Relaxed structures from a DFT study of CH3C(CH2)OH adsorbed on Pt(111)

They can include metastable forms and reference structures, such as a clean host or a free molecule. Learned potentials proposed many of the starting structures, and made any amorphous part.

A slab (C3H6OPt76), relaxed in rev-vdW-DF2 with the first 38 atoms held:
86
Lattice="12.1874 0 0 -6.0937 10.5546 0 0 0 25" pbc="T T F"
Pt 0 0 6
Pt 4.811 0.555 6
Pt 9.622 1.111 6
Pt 2.245 1.667 6
Pt 7.056 2.222 6
Pt -0.321 2.777 6
Pt 4.49 3.333 6
Pt 9.301 3.889 6
Pt 1.924 4.444 6
Pt 6.735 5 6
Pt -0.641 5.555 6
Pt 4.169 6.111 6
Pt -3.207 6.666 6
Pt 1.604 7.222 6
Pt 6.414 7.777 6
Pt -0.962 8.333 6
Pt 3.849 8.888 6
Pt -3.528 9.444 6
Pt 1.283 9.999 6
Pt 3.207 0.37 8.283
Pt 8.018 0.926 8.283
Pt 0.641 1.481 8.283
Pt 5.452 2.037 8.283
Pt 10.263 2.592 8.283
Pt 2.886 3.148 8.283
Pt 7.697 3.703 8.283
Pt 0.321 4.259 8.283
Pt 5.132 4.814 8.283
Pt -2.245 5.37 8.283
Pt 2.566 5.925 8.283
Pt 7.377 6.481 8.283
Pt 0 7.036 8.283
Pt 4.811 7.592 8.283
Pt -2.566 8.147 8.283
Pt 2.245 8.703 8.283
Pt -5.132 9.258 8.283
Pt -0.321 9.814 8.283
Pt 4.49 10.369 8.283
Pt 1.606 0.177 10.536
Pt 6.424 0.739 10.537
Pt 11.229 1.296 10.532
Pt 3.856 1.848 10.54
Pt 8.678 2.416 10.541
Pt 1.288 2.959 10.536
Pt 6.105 3.518 10.539
Pt 3.532 4.628 10.539
Pt 8.351 5.184 10.542
Pt 5.772 6.295 10.537
Pt -4.16 7.954 10.537
Pt 5.448 9.064 10.538
Pt -1.916 9.623 10.529
Pt 2.892 10.185 10.542
Pt -1.257 4.104 10.583
Pt 0.965 5.744 10.566
Pt -1.583 6.837 10.568
Pt 3.18 7.4 10.585
Pt 0.656 8.508 10.562
Pt 0.015 0.002 12.831
Pt 4.829 0.571 12.833
Pt 9.637 1.121 12.836
Pt 2.261 1.66 12.829
Pt 7.077 2.236 12.832
Pt -0.315 2.767 12.825
Pt 4.521 3.336 12.831
Pt 9.326 3.906 12.843
Pt 1.968 4.419 12.811
Pt 6.763 5.009 12.833
Pt 4.199 6.117 12.834
Pt -3.192 6.677 12.834
Pt 6.426 7.787 12.832
Pt -0.974 8.37 12.808
Pt 3.863 8.899 12.836
Pt -3.52 9.452 12.83
Pt 1.297 10.021 12.832
Pt -0.589 5.569 13.024
Pt 1.606 7.23 12.98
C 1.056 6.933 14.977
C 0.073 5.806 15.057
H 0.633 7.883 15.327
H 0.154 3.875 15.363
O 0.765 4.641 15.414
H 1.999 6.687 15.487
H -1.693 6.951 15.588
H -1.871 5.193 15.826
C -1.169 6.037 15.901
H -0.854 6.144 16.954

A slab (C3H6OPt76), relaxed in rev-vdW-DF2 with the first 38 atoms held:
86
Lattice="12.1874 0 0 -6.0937 10.5546 0 0 0 25" pbc="T T F"
Pt 0 0 6
Pt 4.811 0.555 6
Pt 9.622 1.111 6
Pt 2.245 1.667 6
Pt 7.056 2.222 6
Pt -0.321 2.777 6
Pt 4.49 3.333 6
Pt 9.301 3.889 6
Pt 1.924 4.444 6
Pt 6.735 5 6
Pt -0.641 5.555 6
Pt 4.169 6.111 6
Pt -3.207 6.666 6
Pt 1.604 7.222 6
Pt 6.414 7.777 6
Pt -0.962 8.333 6
Pt 3.849 8.888 6
Pt -3.528 9.444 6
Pt 1.283 9.999 6
Pt 3.207 0.37 8.283
Pt 8.018 0.926 8.283
Pt 0.641 1.481 8.283
Pt 5.452 2.037 8.283
Pt 10.263 2.592 8.283
Pt 2.886 3.148 8.283
Pt 7.697 3.703 8.283
Pt 0.321 4.259 8.283
Pt 5.132 4.814 8.283
Pt -2.245 5.37 8.283
Pt 2.566 5.925 8.283
Pt 7.377 6.481 8.283
Pt 0 7.036 8.283
Pt 4.811 7.592 8.283
Pt -2.566 8.147 8.283
Pt 2.245 8.703 8.283
Pt -5.132 9.258 8.283
Pt -0.321 9.814 8.283
Pt 4.49 10.369 8.283
Pt 6.421 0.743 10.54
Pt 3.851 1.85 10.535
Pt 8.667 2.408 10.535
Pt 1.284 2.966 10.539
Pt 6.098 3.521 10.541
Pt -1.282 4.071 10.537
Pt 3.53 4.629 10.544
Pt 8.34 5.185 10.543
Pt 0.963 5.74 10.542
Pt 5.774 6.299 10.539
Pt -1.604 6.852 10.542
Pt 3.214 7.404 10.535
Pt -4.171 7.96 10.542
Pt 0.647 8.517 10.54
Pt -1.921 9.633 10.529
Pt 2.893 10.183 10.538
Pt 1.583 0.185 10.586
Pt 11.242 1.28 10.58
Pt 5.467 9.086 10.578
Pt 4.825 0.57 12.835
Pt 9.602 1.139 12.819
Pt 2.273 1.702 12.819
Pt 7.058 2.241 12.835
Pt -0.314 2.816 12.832
Pt 4.506 3.349 12.837
Pt 9.308 3.906 12.838
Pt 1.935 4.462 12.841
Pt 6.742 5.012 12.84
Pt -0.634 5.574 12.837
Pt 4.18 6.122 12.84
Pt -3.198 6.675 12.84
Pt 1.607 7.232 12.834
Pt -0.945 8.343 12.834
Pt 3.839 8.882 12.814
Pt -3.487 9.444 12.805
Pt 1.287 10.014 12.835
Pt 6.427 7.769 12.854
Pt 0.002 0.024 13.026
C 5.682 10.506 15.144
H 7.058 8.456 15.207
H 5.008 9.652 15.281
H 11.327 0.917 15.395
C -5.183 10.328 15.623
O -4.625 9.135 15.738
H 2.796 0.757 15.858
H 1.367 1.853 15.854
C 1.748 0.874 16.167
H 1.716 0.813 17.269

A slab (C3H6OPt76), relaxed in rev-vdW-DF2 with the first 38 atoms held:
86
Lattice="12.1874 0 0 -6.0937 10.5546 0 0 0 25" pbc="T T F"
Pt 0 0 6
Pt 4.811 0.555 6
Pt 9.622 1.111 6
Pt 2.245 1.667 6
Pt 7.056 2.222 6
Pt -0.321 2.777 6
Pt 4.49 3.333 6
Pt 9.301 3.889 6
Pt 1.924 4.444 6
Pt 6.735 5 6
Pt -0.641 5.555 6
Pt 4.169 6.111 6
Pt -3.207 6.666 6
Pt 1.604 7.222 6
Pt 6.414 7.777 6
Pt -0.962 8.333 6
Pt 3.849 8.888 6
Pt -3.528 9.444 6
Pt 1.283 9.999 6
Pt 3.207 0.37 8.283
Pt 8.018 0.926 8.283
Pt 0.641 1.481 8.283
Pt 5.452 2.037 8.283
Pt 10.263 2.592 8.283
Pt 2.886 3.148 8.283
Pt 7.697 3.703 8.283
Pt 0.321 4.259 8.283
Pt 5.132 4.814 8.283
Pt -2.245 5.37 8.283
Pt 2.566 5.925 8.283
Pt 7.377 6.481 8.283
Pt 0 7.036 8.283
Pt 4.811 7.592 8.283
Pt -2.566 8.147 8.283
Pt 2.245 8.703 8.283
Pt -5.132 9.258 8.283
Pt -0.321 9.814 8.283
Pt 4.49 10.369 8.283
Pt 1.608 0.189 10.53
Pt 6.411 0.746 10.542
Pt 11.225 1.301 10.539
Pt 8.645 2.413 10.54
Pt -1.282 4.073 10.541
Pt 8.341 5.183 10.53
Pt 5.777 6.297 10.535
Pt -1.589 6.846 10.538
Pt 3.209 7.406 10.54
Pt -4.162 7.963 10.536
Pt 0.645 8.511 10.537
Pt 5.453 9.078 10.54
Pt -1.919 9.633 10.539
Pt 2.883 10.189 10.538
Pt 3.856 1.87 10.566
Pt 1.289 2.975 10.56
Pt 6.06 3.52 10.584
Pt 3.528 4.624 10.568
Pt 0.987 5.713 10.587
Pt -0.004 0.014 12.834
Pt 4.813 0.566 12.832
Pt 9.619 1.129 12.831
Pt 2.239 1.642 12.806
Pt 7.05 2.237 12.844
Pt -0.327 2.785 12.832
Pt 9.304 3.902 12.833
Pt 6.76 5.013 12.823
Pt -0.641 5.568 12.838
Pt 4.185 6.166 12.81
Pt -3.2 6.681 12.83
Pt 1.6 7.247 12.835
Pt 6.428 7.798 12.828
Pt -0.958 8.342 12.834
Pt 3.848 8.919 12.833
Pt -3.522 9.449 12.831
Pt 1.281 10.021 12.833
Pt 4.472 3.375 13.023
Pt 1.933 4.444 12.985
C 2.477 4.111 14.979
C 3.948 3.84 15.053
H 1.878 3.26 15.327
H 5.568 4.899 15.35
O 4.598 5.034 15.399
H 2.209 5.045 15.493
H 3.873 1.741 15.602
H 5.474 2.491 15.825
C 4.391 2.662 15.904
H 4.143 2.885 16.958

A slab (C3H6OPt76), relaxed in rev-vdW-DF2 with the first 38 atoms held:
86
Lattice="12.1874 0 0 -6.0937 10.5546 0 0 0 25" pbc="T T F"
Pt 0 0 6
Pt 4.811 0.555 6
Pt 9.622 1.111 6
Pt 2.245 1.667 6
Pt 7.056 2.222 6
Pt -0.321 2.777 6
Pt 4.49 3.333 6
Pt 9.301 3.889 6
Pt 1.924 4.444 6
Pt 6.735 5 6
Pt -0.641 5.555 6
Pt 4.169 6.111 6
Pt -3.207 6.666 6
Pt 1.604 7.222 6
Pt 6.414 7.777 6
Pt -0.962 8.333 6
Pt 3.849 8.888 6
Pt -3.528 9.444 6
Pt 1.283 9.999 6
Pt 3.207 0.37 8.283
Pt 8.018 0.926 8.283
Pt 0.641 1.481 8.283
Pt 5.452 2.037 8.283
Pt 10.263 2.592 8.283
Pt 2.886 3.148 8.283
Pt 7.697 3.703 8.283
Pt 0.321 4.259 8.283
Pt 5.132 4.814 8.283
Pt -2.245 5.37 8.283
Pt 2.566 5.925 8.283
Pt 7.377 6.481 8.283
Pt 0 7.036 8.283
Pt 4.811 7.592 8.283
Pt -2.566 8.147 8.283
Pt 2.245 8.703 8.283
Pt -5.132 9.258 8.283
Pt -0.321 9.814 8.283
Pt 4.49 10.369 8.283
Pt 6.418 0.746 10.537
Pt 3.85 1.853 10.539
Pt 8.671 2.402 10.537
Pt 1.286 2.958 10.542
Pt 6.101 3.532 10.539
Pt -1.277 4.06 10.539
Pt 3.538 4.633 10.537
Pt 8.343 5.184 10.541
Pt 0.963 5.735 10.538
Pt -1.608 6.851 10.537
Pt 3.21 7.403 10.533
Pt 0.642 8.516 10.539
Pt -1.923 9.629 10.527
Pt 2.892 10.183 10.533
Pt 1.592 0.183 10.565
Pt 11.249 1.262 10.585
Pt 5.79 6.328 10.582
Pt -4.186 7.963 10.573
Pt 5.465 9.068 10.57
Pt 4.832 0.572 12.832
Pt 9.624 1.124 12.831
Pt 2.26 1.678 12.833
Pt 7.062 2.238 12.832
Pt -0.311 2.784 12.836
Pt 4.504 3.347 12.832
Pt 9.31 3.897 12.831
Pt 1.932 4.447 12.832
Pt 6.745 5.021 12.841
Pt -0.629 5.561 12.83
Pt 4.174 6.113 12.828
Pt -3.195 6.669 12.829
Pt 1.602 7.227 12.829
Pt -0.949 8.339 12.831
Pt 3.826 8.891 12.804
Pt -3.476 9.463 12.808
Pt 1.286 10.014 12.829
Pt 6.404 7.802 13.047
Pt -6.081 10.533 12.998
C 6.182 9.913 14.993
C 6.431 8.433 15.128
H -3.823 8.627 15.166
H 5.196 10.192 15.391
H 4.375 7.861 15.498
H -5.204 10.506 15.456
O -4.512 8.076 15.611
H 5.57 6.561 15.801
C 5.382 7.64 15.877
H 5.433 7.928 16.943

A slab (C3H6OPt76), relaxed in rev-vdW-DF2 with the first 38 atoms held:
86
Lattice="12.1874 0 0 -6.0937 10.5546 0 0 0 25" pbc="T T F"
Pt 0 0 6
Pt 4.811 0.555 6
Pt 9.622 1.111 6
Pt 2.245 1.667 6
Pt 7.056 2.222 6
Pt -0.321 2.777 6
Pt 4.49 3.333 6
Pt 9.301 3.889 6
Pt 1.924 4.444 6
Pt 6.735 5 6
Pt -0.641 5.555 6
Pt 4.169 6.111 6
Pt -3.207 6.666 6
Pt 1.604 7.222 6
Pt 6.414 7.777 6
Pt -0.962 8.333 6
Pt 3.849 8.888 6
Pt -3.528 9.444 6
Pt 1.283 9.999 6
Pt 3.207 0.37 8.283
Pt 8.018 0.926 8.283
Pt 0.641 1.481 8.283
Pt 5.452 2.037 8.283
Pt 10.263 2.592 8.283
Pt 2.886 3.148 8.283
Pt 7.697 3.703 8.283
Pt 0.321 4.259 8.283
Pt 5.132 4.814 8.283
Pt -2.245 5.37 8.283
Pt 2.566 5.925 8.283
Pt 7.377 6.481 8.283
Pt 0 7.036 8.283
Pt 4.811 7.592 8.283
Pt -2.566 8.147 8.283
Pt 2.245 8.703 8.283
Pt -5.132 9.258 8.283
Pt -0.321 9.814 8.283
Pt 4.49 10.369 8.283
Pt 1.607 0.18 10.542
Pt 6.413 0.737 10.54
Pt 11.224 1.29 10.534
Pt 3.849 1.846 10.544
Pt 8.658 2.403 10.541
Pt 1.285 2.957 10.543
Pt 6.093 3.517 10.536
Pt -1.282 4.071 10.54
Pt 3.535 4.626 10.538
Pt 8.341 5.181 10.536
Pt 0.968 5.735 10.541
Pt -1.599 6.852 10.53
Pt 3.211 7.401 10.54
Pt 0.645 8.515 10.542
Pt -1.925 9.622 10.541
Pt 2.89 10.18 10.535
Pt 5.786 6.314 10.58
Pt -4.186 7.963 10.585
Pt 5.466 9.054 10.578
Pt 0.005 0.036 12.816
Pt 4.819 0.56 12.841
Pt 9.625 1.118 12.836
Pt 2.253 1.674 12.844
Pt 7.059 2.219 12.838
Pt -0.316 2.789 12.836
Pt 4.492 3.335 12.839
Pt 9.308 3.886 12.836
Pt 1.925 4.448 12.835
Pt 6.741 4.977 12.819
Pt -0.627 5.557 12.833
Pt 4.16 6.101 12.83
Pt -3.172 6.652 12.802
Pt 1.604 7.227 12.837
Pt -0.955 8.339 12.838
Pt 3.823 8.903 12.819
Pt 1.28 10.009 12.835
Pt -3.507 9.466 12.852
Pt 6.406 7.786 13.025
C 6.19 8.119 15.146
H -3.561 8.526 15.199
H 6.348 9.195 15.286
H 5.181 7.781 15.401
C 7.23 7.28 15.622
O -3.708 7.693 15.731
H 6.039 5.515 15.843
H 7.818 5.237 15.875
C 7.006 5.916 16.168
H 7.009 5.987 17.271
